Task: estimate the r2SCAN molecular dynamics result for the recoil ejection of S from the surface of S/Mo(100) at a coverage of 5.1 atoms/nm² (7.471 eV S recoil perpendicular to and away from the surface, outermost site, 5 S–Mo surface bonds, cell area 0.79 nm², 0 K, one run).
Answer: F_restoring on S at t = 96.02 fs 0.34 eV/Å